Calculated properties

One HF molecule in amorphous SiO2 was studied in rev-vdW-DF2 on r2SCAN+rVV10 geometries (remark: not checked against measurements; a learned potential made the glass), where its solution energy at the lowest site (from the free gas, negative if bound, median over 5 cells) equals -0.41 eV.